First-principles data

crystal; space group; system; method; remark; result
amorphous gallium-zinc oxide (1:1 Ga:Zn); -; "Zn atom (neighbours O at 1.87, 1.96 and 1.96 Å; nearest metal Zn at 2.91 Å; 2.21 Å from the defect) at an O vacancy holding one H (charge 0; as H on metal; the missing O was bonded to 2 Ga and 2 Zn; nearest metals Ga at 1.7 Å, Ga at 1.9 Å, Zn at 2.2 Å, Zn at 2.4 Å and Zn at 3.5 Å)"; HSE06 on r2SCAN geometries; "not checked against measurements; a learned potential made the glass; the isotropic part lacks core polarization; this form is never the stable one in HSE06"; "a_iso(⁶⁷Zn) 60.4 MHz; smallest-magnitude ⁶⁷Zn A-tensor principal component 51.8 MHz; ⁶⁷Zn HFC tensor principal value of intermediate magnitude 57.3 MHz; principal ⁶⁷Zn HFCC (largest in magnitude) 72.1 MHz"
hafnium(IV) silicate (HfSiO₄); I4₁/amd; Hf-site Mn (Mn_Hf), charge 0, spin 3/2, about C2v symmetry, nucleus: Si with 4 O at 1.63 to 1.64 Å, 3.68 Å from the atom with the most spin, mean of 2 alike; DD-PBE0 on HSE06 geometries; -; atomic spin population (Voronoi partitioning) 0.003 electrons
polar orthorhombic hafnium(IV) oxide; Pca2₁; Hf-site Zr adjacent to Hf-site Y (Zr_Hf–Y_Hf), charge 0, spin 1/2, about C1 symmetry, nucleus: Hf with 7 O at 2.03 to 2.25 Å, 2.25 Å from the atom with the most spin; PBEsol on HSE06 geometries; the electron may be partly the host's own; atomic spin population (Voronoi partitioning) -0.004 electrons
amorphous indium-gallium oxide (1:2 In:Ga); -; O atom (of those within 4 Å) whose 1s level changes most at an O vacancy (charge +2); r2SCAN with a full core hole; "such values missed their lab check; a learned potential made the glass; some sites include a lasting rearrangement of the glass"; "shift in the O K-edge onset energy relative to the same atom in the defect-free structure, highest value among 37 sites 0.82 eV; site-to-site variation in the shift of the oxygen K-edge onset (1σ, 37 sites) 0.53 eV; shift of the O K-edge absorption onset relative to the same atom without the defect, mean over the 8 sites bonded to 3 Ga 0.22 eV; avg. O K-edge XAS ΔE_onset (5 sites bonded to 2 In + 1 Ga, ref. same atom without defect) -0.49 eV; avg. O K-edge XAS ΔE_onset (6 sites bonded to 2 In + 2 Ga, ref. same atom without defect) 0.25 eV; avg. O K-edge XAS ΔE_onset (16 sites bonded to 1 In + 2 Ga, ref. same atom without defect) 0.00 eV"
one Cu atom inserted into a silicon-rich a-SiN:H network containing 13% hydrogen; -; charge +1, mean over cells; HSE06 on r2SCAN geometries; "not checked against measurements; the glass is a bond-switching model; a lower path may be missing"; migration barrier over 10 Å from the lowest-energy site 1.67 eV
CHNCH(ads) on Pt(111); -; -; optB88-vdW//rev-vdW-DF2; the same calculation in rev-vdW-DF2 missed its lab check; reaction energy to form it from the gases CH₄, NH₃ and H₂ 2.93 eV
amorphous indium-zinc oxide (2:1 In:Zn); -; O atom (bonded to 4 In at 2.15 to 2.30 Å), defect-free, quenched sample 8; r2SCAN with semicore states; "such values missed their lab check; a learned potential made the glass; the sign means little, as η is near 1"; ¹⁷O quadrupolar coupling constant C_Q -2.20 MHz
Ge-doped AlN (P63mc, 1.39% of Al sites substituted, 6.7×10²⁰ cm⁻³); -; periodic array of neutral dopants, at the undoped r2SCAN lattice, no spin-orbit coupling; r2SCAN; not checked against measurements; "calculated mean energy of the majority-spin Ge s level in the gap above the valence band edge 3.87 eV; calculated bottom of the Ge s in-gap level in the majority-spin channel, referenced to the valence band maximum 3.76 eV; calculated maximum energy of the majority-spin Ge s-derived gap states above the VBM 3.90 eV; occupancy of the majority-spin Ge s-like gap state 100 %; Ge projection of the majority-spin Ge s-like in-gap band 34 %"
parallel two-layer GaSe with the top layer sliding from BccB to CaaC over an AbbA bottom layer; -; at +2% biaxial strain, sites lettered from the bottom, anions in capitals; r2SCAN+rVV10; not checked against measurements; "cell parameter a (kept at the isolated-layer value, including the applied strain) 3.826 angstrom; change in the electrostatic potential discontinuity, top-side minus bottom-side vacuum 30.3 mV; 2D ferroelectric polarization (half the magnitude of the out-of-plane dipole change per area on switching) 0.134 pC/m; interlayer binding energy 14.61 meV/Å²; activation energy for interlayer sliding 15.60 meV per unit cell; interlayer sliding barrier per unit area 1.231 meV/Å²"
the aqueous cleavage of the W-O bond of WO2(OH)-OWO2OH (a cluster model of WO3) by HF; -; 2 further explicit waters, etchant at 1 mol/L, an alternative to the lowest path found, a path on which the metal first binds the new group; ωB97M-V/SMD//B3LYP-D4; "this method missed its lab check; the vibrations don't confirm a saddle; the metal has fewer neighbors than in many solids, so may react far more easily than its film; the metal may hold too few waters; ωB97M-V's barriers on metals are below measured ones; forms with a further bridge, which can be much lower, were left out"; free energy of activation ΔG_act (25 °C, max. rise from reactants or any prior minimum) 47.6 kJ mol⁻¹
bare Cu2O(111); -; "Si atom (in C3H9Si; bonded to 3 C, and to O of the surface) of reacted SiMe3Cl (split into C3H9Si (on Cu and O) and Cl (on Cu)), coverage 0.81 per nm²"; PBEsol ΔSCF on r2SCAN+rVV10 geometries; "not checked against measurements; another termination may be more stable; the surface is metastable, as it has a lower form; includes a rearrangement of the slab; other products may be lower"; ΔBE(Si 2p3/2) vs. Si bonded to 3 C and 1 Cl in Me3SiCl(g) -0.67 eV
amorphous In-Ga-Zn-O (In:Ga:Zn = 2:3:1); -; "In atom (bonded to 5 O; 3.24 Å from the defect) at an O vacancy holding one H (charge +1; as H on metal; the missing O was bonded to 1 In, 1 Ga and 1 Zn; nearest metals In at 1.7 Å, Zn at 2.1 Å, Ga at 2.4 Å, In at 3.2 Å and In at 3.4 Å)"; r2SCAN; "not checked against measurements; a learned potential made the glass; includes a lasting rearrangement of the glass; without the cell's charged background, about 0.2 eV higher per unit of positive charge; with the core hole its sign may differ"; "In 1s binding energy shift in the initial-state approximation, relative to the In mean in the pristine film 0.09 eV; initial-state chemical shift of the In 1s XPS binding energy from the same atom's defect-free value -0.07 eV"
additional C atom in a-MoN; -; mean over cells, at the most stable site; r2SCAN; "a most stable site has a host atom moved to another place, and a lower one may have been missed; a learned potential made the glass"; "minimum C–host separation 2.05 angstrom; number of nearest neighbors of C 5.7"
missing Si atom near the interface of pseudomorphic Si on Si₀.₇₅Ge₀.₂₅(001); -; 2.0 Å into the Si from interface 1, at a site bonded to 4 Si; HSE06; "one site in one model; this method missed its lab check"; A_iso(29Si) of the atom with the highest spin population, q = +1 -240.7 MHz
transition state of the gas-phase protolysis Sc(Me-amd)3 + CH3OH → Sc(Me-amd)2(CH3O) + HMe-amd; -; "singlet path; HMe-amd: N,N'-dimethylacetamidine, Me-amd: N,N'-dimethylacetamidinate"; ωB97X-D3(BJ); -; "imaginary frequency magnitude 15 1/cm; total Hirshfeld charge of the reactant 1 fragment -0.02 e"
SiO₂(101) (α-cristobalite, 4.9 single silanols/nm²); -; "reaction O-SiH(NMe2)2* + tBuOH → O-SiH(NMe2)(OtBu)* + HNMe2 (co-reactant's ligand exchange; following O-H* + SiH(NMe2)3 → O-SiH(NMe2)2* + HNMe2; the grafted Si is bonded to one O of the surface), 1.63 nm² cell"; transition-state theory on rev-vdW-DF2//r2SCAN+rVV10; "r2SCAN+rVV10 missed its lab check on barriers; a higher saddle may lie on the way"; "decadic logarithm of the unimolecular rate constant (s⁻¹) for reaction of the adsorbed complex at 100 °C -3.6; decadic logarithm of the unimolecular rate constant (s⁻¹) for reaction of the adsorbed complex at 200 °C -0.4; decadic logarithm of the unimolecular rate constant (s⁻¹) for reaction of the adsorbed complex at 300 °C 1.7; decadic logarithm of the unimolecular rate constant (s⁻¹) for reaction of the adsorbed complex at 400 °C 3.1"
Mo(N(CH3)2)4 adsorbed on Mo(321) precovered with 6.6 CO per nm²; -; 1.67 nm² cell; rev-vdW-DF2; "this method missed its lab check on clean surfaces; the layer rearranges into a higher form than its reference, and a lower one may exist"; adsorption energy ΔE_ads (exothermic negative) -2.89 eV
polar o-ZrO₂ with 6.25% of the cations replaced by Er and 1.56% of the O sites left vacant as compensation; -; (001) film at 0% biaxial strain, one quasi-random Zr30Er2O63 cell, uniform polarization reversal with the polar and spacer layers swapping roles; PBEsol; "the same calculation in r2SCAN+rVV10 missed its lab check; real films switch at far lower fields"; "forward intrinsic coercive field (maximum-slope estimate from the switching path) 7.4 MV/cm; ideal coercive field from the steepest point of the switching energy profile, backward 5.6 MV/cm"
HfAl₂O₅ in the amorphous state; -; reaction Al-O + H2 → Al-H + H-O of one molecule with one Al-O bond, at one 1.8 Å bond picked for a low transition state, with the attacked Al bonded to 4 O, and the leaving O to 3 Al at angles of 120° and 131° to the bond; rev-vdW-DF2 on r2SCAN+rVV10 geometries; "barely checked against measurements; a learned potential made the glass; other bonds change too; probably about 0.2 eV too low, to judge by coupled cluster on molecules; the search is unsure in glasses with a metal; includes a lasting rearrangement of the glass"; E(TS) − E(free molecule) − E(empty glass) 0.97 eV
atomic H adsorbed on Al-terminated γ-TiAl(110) precovered with 21.2 F per nm²; -; 1.37 nm² cell; r2SCAN+rVV10//rev-vdW-DF2; "the same calculation in rev-vdW-DF2 missed its lab check on clean surfaces; the surface itself rearranges; the layer rearranges into a lower form than its reference; an adsorbed state may be short-lived; may include a further rebuilding of the surface; the layer is metastable; the slab's lower magnetic state isn't used"; "reaction energy of formation from gaseous H₂ -0.66 eV; change in adsorbate binding energy from the clean surface (positive = weakened, negative = strengthened) -0.02 eV"
4H-SiC(0001) with one OH on every top-layer Si atom; -; ordered monolayer of the aminosilane C10H17NSi (O-H* + R-SiMe2(NMe2) → O-SiMe2R* + HNMe2, R = phenyl), 2.04 molecules per nm², 1 per cell; rev-vdW-DF2; "not checked against measurements; on the hexagonally stacked one of this polytype's two terraces; the reference surface relaxed to a lower form"; "monolayer formation energy per molecule from the uncoated substrate and the vapor (negative values favorable) -0.48 eV; reaction energy per unit area relative to the uncoated surface and gas-phase molecules (negative = favorable) -1.0 eV/nm²"
hydroxylated (0001) surface of wurtzite ZnO with 5.6 bridging OH groups per nm²; -; "surface O atom (bonded to H and Zn, and to Sn of the adsorbate; donating an H bond to O; 0.6 Å above the adsorbate-free surface's top heavy atom) beside the adsorbed product of the step O-H* + SnBr4 → O-SnBr3* + HBr, coverage 0.92 per nm²"; r2SCAN ΔSCF on r2SCAN+rVV10 geometries; "its lab check passed, but had no case like this; the slab has an unscreened polarization field; the slab's own field lowers the top's lines by roughly 0.2 eV against the substrate's; the product may have lower forms"; "binding energy E_b of the oxygen 1s level with respect to the vacuum level of the surface without adsorbates (calibrated to one measured line) 534.60 eV; O 1s relative binding energy (substrate line set to zero) 1.33 eV; initial-state contribution to the O 1s core-level shift relative to the substrate peak 0.73 eV"
AlAs (F-43m) with C on 1.56% of the As sites (3.4×10²⁰ cm⁻³); -; periodic array of neutral dopants, at the undoped r2SCAN lattice, no spin-orbit coupling; LAK on r2SCAN geometries; not checked against measurements; Ω_cell × rms hole–dopant matrix element M_kk′ for k and k′ 0.48 Å⁻¹ apart at 0.13 eV from the band edge 7 eV Å³
HfC; Fm-3m; slip by 1/2[1-10] on (111); r2SCAN; not checked against measurements; "γ_usf with in-plane atomic positions held fixed and relaxation along the plane normal 3639 mJ/m²; normalised shear displacement at the peak of the γ-line, out-of-plane relaxation only 0.5; theoretical shear strength from the maximum slope of the γ-surface slip path, with relaxation only perpendicular to the slip plane 34.70 GPa"
the reaction Ni(CO)4* → Ni(CO)3* + CO* on Si-terminated NiSi2(111) precovered with 5.2 I per nm²; -; 1.15 nm² cell; harmonic transition-state theory on optB88-vdW//rev-vdW-DF2; "the same calculation in rev-vdW-DF2 missed its lab check on clean surfaces' barriers; only an estimate, as no saddle converged; may be too fast, as any rise to the separated fragments isn't counted"; "log10 of the forward rate coefficient in s⁻¹ at 200 °C -0.5; log10 of the forward rate coefficient in s⁻¹ at 300 °C 1.3; log10 of the forward rate coefficient in s⁻¹ at 400 °C 2.6; common logarithm of the reaction probability per surface collision from the gas phase at 300 °C, layer blocking not included -10.8"
a Si dangling bond (backed by three Si) near the interface of SiO2 on Si0.75Ge0.25(001) strained to Si; -; 0.8 Å into the Si0.75Ge0.25 from interface 2, total charge 0, reaction: Si-H + NH3 → Si-NH2 + H2; r2SCAN; "one path at one site in one model; not checked against measurements"; "E_a,fwd 1.03 eV; reverse barrier 0.95 eV; energy difference between final and initial states, E_f − E_i 0.08 eV"
the reactant complex of the gas-phase ligand exchange Cu(acac)2 + Al(C2H5)3 → Cu(C2H5)(acac) + Al(C2H5)2(acac); -; "doublet; acac: acetylacetonate"; PW6B95-D3(BJ)//ωB97X-D3(BJ); not checked against measurements; ΔH(298 K) relative to separated reactants -99.9 kJ mol⁻¹
monoclinic zirconium(IV) oxide; P2₁/c; Zr-site La adjacent to Zr-site Hf (La_Zr–Hf_Zr), charge 0, spin 1/2, about C1 symmetry, nucleus: Hf with 7 O at 2.02 to 2.50 Å, part of the defect, 2.04 Å from the atom with the most spin; PBEsol on HSE06 geometries; a lower, rearranged state exists; atomic spin population (Voronoi partitioning) -0.009 electrons
amorphous In-Ga-Zn-O (In:Ga:Zn = 3:2:1); -; "In atom (bonded to 5 O; 2.70 Å from the defect) at interstitial H (charge -1; as H on metal; nearest metals Zn at 1.8 Å, In at 1.8 Å, In at 2.7 Å, Zn at 3.3 Å and Zn at 3.3 Å)"; r2SCAN; "not checked against measurements; a learned potential made the glass; usually not the lowest form at this charge; without the cell's charged background, about 0.2 eV higher per unit of positive charge; with the core hole its sign may differ"; "In 1s binding energy shift in the initial-state approximation, relative to the In mean in the pristine film -0.04 eV; initial-state chemical shift of the In 1s XPS binding energy from the same atom's defect-free value -0.22 eV"
surface reaction SiH(CH₃)₃_ads → SiH(CH₃)₂_ads + CH₃_ads on Ru(0001) with an O precoverage of 9.8 × 10¹⁴ atoms/cm²; -; 1.02 nm² cell; r2SCAN+rVV10//rev-vdW-DF2; "the same calculation in rev-vdW-DF2 missed its lab check on clean surfaces' barriers; the barrier may be too high, as the path starts above the reactants' lowest state; the layer rearranges into a higher form than its reference, and a lower one may exist; DFT didn't follow the whole path"; activation barrier relative to the adsorbed reactant 1.39 eV
ordered Mg₀.₅Zn₀.₅O; Pmc2₁; Zn-site Nb (Nb_Zn), an ordered alloy, in the growth that favours it most, with chemical potentials relative to the elements of -2.41 eV for Nb and 0 eV for Zn; r2SCAN with HSE06 band edges; "the host itself is unstable; the chemical potentials are unsure; an unsure finite-size correction; not checked against measurements"; "defect formation energy of the +3 charge state for E_F at the valence band edge -5.71 eV; defect formation energy of the +2 charge state for E_F at the valence band edge -3.43 eV; formation energy (E_F = E_g/2) 0.09 eV"
monoclinic gallium sesquioxide; -; H interstitial defect adjacent to O-site C (Hᵢ–C_O), on the O site with 3 Ga neighbours at a mean 1.91 Å, net spin 0 μB at charge +1 and 1 μB at charge 0, in a metastable form at charge +1; r2SCAN; "a lower electronic state was found; one charge is never the lowest (negative U); one vibration describes it poorly; from an extrapolated curve; such barriers missed their lab check, and real ones can be far lower"; Marcus electron-capture barrier, q = +1 0.16 eV